DFT results

DFT (r2SCAN) run on Al2Pt3Y (space group P6_3/mmc, no. 194) finished: resistivity times mean free path along worst axis = 19.3 ×10⁻¹⁶ Ω m²
DFT (r2SCAN) run on BaCu3As3 (space group Pm-3n) (remark: metallic, and in good metals electrons carry most of the heat) finished: bulk over shear modulus = 4.63, longitudinal sound speed = 3.93 km/s, transverse sound speed = 1.61 km/s, mean sound speed = 1.82 km/s, Debye temperature = 196 K, minimum lattice thermal conductivity = 0.52 W/(m K)
DFT (r2SCAN) run on HfTiSi2 (space group P21/m) finished: plasma frequency = 2.61 eV, rms Fermi velocity = 4.36 ×10⁵ m/s, resistivity times mean free path = 32.2 ×10⁻¹⁶ Ω m², lowest plasma frequency = 2.53 eV, highest plasma frequency = 2.71 eV, resistivity times mean free path along best axis = 29.6 ×10⁻¹⁶ Ω m²
DFT (r2SCAN) run on FePd2 (space group I4/mmm) finished: unscreened plasma energy of free electrons = 5.96 eV, least unscreened plasma energy over polarisations = 5.81 eV, plasmonic quality −ε1/ε2 at 633 nm = 0.12, sunlight absorbed by an opaque piece = 34 %, daylight through a 10 nm film = 19 %, width of hyperbolic range = 0.00 eV